Computed values

Formula	Symmetry	System	Method	Remark	Result
Hf6PtGe2	P31m	Au substituting for Pt, 1 in 6	r2SCAN meta-GGA	-	substitution energy 1.41 eV
CoTlB₂O₆	R-3, rhombohedral	neutral cobalt-on-boron antisite defect (Co_{B}), 30-atom supercell	r2SCAN meta-GGA	-	average displacement of first-nearest-neighbor atoms away from the defect site 0.102 Å; largest displacement of a host atom 0.342 Å
Mo₂Te₃Se	-	freestanding sheet	TASK	doubtful	VBM depth below vacuum 4.71 eV
CsLuTe2	P63/mmc	-	r2SCAN meta-GGA	-	cell length a 4.461 Å; c lattice constant 17.77 Å
Ge₄SeTe₃	Pm, monoclinic	neutral selenium-on-tellurium antisite defect (Se_{Te}) (site 1 of 2), 32-atom supercell	r2SCAN meta-GGA	-	average displacement of first-nearest-neighbor atoms away from the defect site -0.053 Å; largest displacement of a host atom 0.137 Å
lutetium orthoaluminate	Imma, orthorhombic	germanium incorporated on the aluminum sublattice (Ge_{Al}), 1/8 substitution	r2SCAN meta-GGA	-	substitution energy 7.57 eV
BaSrCaRuO6	F-43m	-	SevenNet-0 (machine-learned potential)	not the ground state	cell volume per atom 14.6 A^3/atom
Sb₂S₂Te	R-3m, rhombohedral	freestanding sheet, thickness 1 layer	PET-OMat-S+D3(BJ) (machine-learned potential)	-	formation energy from the elements -0.15 eV atom⁻¹